First-principles data

With rev-vdW-DF2, we obtain for the reaction cyclo[CCHCHCHCH]* → cyclo[CCCHCHCH]* + H* on Al-terminated θ-CuAl2(001) (remark: this method missed its lab check; the surface itself rearranges) an intrinsic activation energy of the surface step, from the adsorbed reactant of 1.33 eV.

With r²SCAN, we obtain for Ga on In's site next to a vacancy of In in bixbyite In2O3 in Ia-3 (charge -3, on the In site with 6 O at 2.18 Å and the In site with 6 O at 2.13 to 2.23 Å) (remark: such values missed their lab check, which had only other elements) an initial-state shift in In 3d core-electron binding energy (ΔCEBE) from its perfect-crystal value, for a single atom 2.6 Å from the defect center of -1.24 eV, an initial-state shift in In 3d core-electron binding energy (ΔCEBE) from its perfect-crystal value, for a single atom 3.0 Å from the defect center of -1.20 eV, an initial-state In 3d BE shift vs. the perfect crystal (avg. of 2 atoms, 3.8 Å from defect center) of -1.23 eV and an initial-state shift in In 3d core-electron binding energy (ΔCEBE) from its perfect-crystal value, for a single atom 4.5 Å from the defect center of -1.24 eV.

With optB86b-vdW, we obtain for a heterostructure of monolayer SnS2 on polar monolayer CuInP2Se6 (√3×√3 overlayer rotated by 30° on a 1×1 polar layer strained to match it, the polar layer's out-of-plane polarization pointing into SnS2, which sits on the side holding the Cu) (remark: not checked against measurements) a VBM relative to the vacuum level above of -5.683 eV and an energy of the conduction band bottom with the top-side vacuum level set to zero of -5.346 eV.

Calculations on an In atom (neighbours O at 2.07, 2.11, 2.12, 2.15 and 2.24 Å; nearest metal Zn at 3.02 Å; 4.77 Å from the defect) at an O vacancy (charge +1; the missing O was bonded to 1 In and 3 Ga; nearest metals Ga at 2.0 Å, Ga at 2.3 Å, Ga at 2.4 Å, In at 2.5 Å and Ga at 3.7 Å) in InGaZnO4 (amorphous) with LAK on r2SCAN geometries (remark: not checked against measurements; a learned potential made the glass; it may ionize in a larger cell; the isotropic part lacks core polarization; this form is never the stable one in HSE06) yield a ¹¹⁵In Fermi contact hyperfine coupling of 264 MHz, a ¹¹⁵In hyperfine interaction along the principal axis of weakest coupling of 261 MHz, a ¹¹⁵In A-tensor principal value (middle by absolute value) of 262 MHz and a principal hyperfine parameter Aii of ¹¹⁵In (largest in magnitude) of 269 MHz.